Computed values

NbW8Mo [R3m, #160] was studied in r2SCAN meta-GGA, where its Young modulus equals 372 GPa.